Simulation summary

r2SCAN gives cubic Cs2TlAsBr6 (space group Fm-3m) an electronic band gap at the r2SCAN level without SOC of 1.04 eV.